* hexagonal Hf3Ni4Si2 [P-62m, hexagonal]: r2SCAN meta-GGA mean Hf Bader volume 13.2 Å^3, mean Ni Bader volume 13.6 Å^3, mean Si Bader volume 17.5 Å^3
* monoclinic SrTcN3 [C2/c, monoclinic]: r2SCAN meta-GGA mean Sr Bader volume 17.4 Å^3, mean Tc Bader volume 12.5 Å^3, mean N Bader volume 17.6 Å^3
* MgRhAu [Cm]: r2SCAN meta-GGA mean Mg Bader volume 5.3 Å^3, mean Rh Bader volume 20.8 Å^3, mean Au Bader volume 21.2 Å^3
* orthorhombic La4NiO8 [Cmmm, orthorhombic]: r2SCAN+U mean La Bader volume 17.8 Å^3, mean Ni Bader volume 6.5 Å^3, mean O Bader volume 12.7 Å^3
* Sr4As2O [I4/mmm]: r2SCAN+rVV10 mean Sr Bader volume 19.9 Å^3, mean As Bader volume 47.2 Å^3, mean O Bader volume 15.8 Å^3
* cubic TiPdZn2 [F-43m, cubic]: r2SCAN meta-GGA mean Ti Bader volume 10.3 Å^3, mean Pd Bader volume 19.8 Å^3, mean Zn Bader volume 13.9 Å^3
* tetragonal PdTaF6 [I4/mmm, tetragonal]: r2SCAN meta-GGA mean Pd Bader volume 21.4 Å^3, mean Ta Bader volume 8.7 Å^3, mean F Bader volume 16.3 Å^3
* rhombohedral Th3NpN6 [R-3, rhombohedral]: r2SCAN meta-GGA mean Th Bader volume 19.9 Å^3, mean Np Bader volume 15.2 Å^3, mean N Bader volume 16.0 Å^3